DFT results

[DD-r2SCANH] Ga2PbBr6 (R3): calculated energy band gap = 4.34 eV
[OFR2] Zn2IrSr (R-3m): calculated energy band gap = 0.00 eV
[HISS] Al4GaPAs4(0 1 0) (Cm), thickness t = 4.0 Å: calculated energy band gap = 2.96 eV
[r2SCAN+rVV10] AlGa2MgCa (I-4m2): calculated energy band gap = 0.00 eV